Calculated properties

Calculations on Bi2ZnPt7P2 (space group I4/mmm, #139) with r2SCAN yield a rigidity modulus of 50.6 GPa, a Young's modulus of elasticity of 137 GPa, a negative ratio of transverse to axial strain of 0.35, a crystal density of 14.2 g/cc, a bulk modulus (K) of 151 GPa and a Ranganathan–Ostoja-Starzewski anisotropy index of 0.64.